First-principles data

r2SCAN + T-matrix and Boltzmann transport gives carbon-site palladium in zinc-blende SiC (+2 charge state, 1 × 10²⁰ defects per cm³, excluding phonon scattering by free carriers) (remark: this method missed its lab check on dopants that give free carriers; the defect's scattering is probably a little low; may not be converged in the phonon mesh) a relative decrease in lattice thermal conductivity κL at 300 K of 60 % and an increase in thermal resistivity at 300 K of 3.0 m K/kW.